Computed values

At the RPBE//rev-vdW-DF2 level, SiH2CH3 adsorbed on Ni/Si-terminated NiSi(111) precovered with 1.9 Me-amd per nm² (1.54 nm² cell, Me-amd: N,N'-dimethylacetamidinate) (remark: the same calculation in rev-vdW-DF2 missed its lab check on clean surfaces; the layer rearranges into a higher form than its reference, and a lower one may exist; the search may have missed a lower arrangement of the layer) shows an energy of formation from CH4(g), SiH4(g) and H2(g) of -0.26 eV.